Calculated properties

Within binary-encounter-Bethe (BEB) theory on Hartree-Fock orbitals with an ωB97M-V threshold, gaseous BCl3(PH3) (name: trichloro(phosphine)boron) (remark: not checked against measurements) is found to have a total cross section for ionization by electron impact at 12 eV of 0.300 Å², a total cross section for ionization by electron impact at 15 eV of 2.07 Å², a total cross section for ionization by electron impact at 20 eV of 5.76 Å², a total cross section for ionization by electron impact at 30 eV of 10.9 Å², a total cross section for ionization by electron impact at 50 eV of 14.9 Å² and a total cross section for ionization by electron impact at 70 eV of 15.5 Å².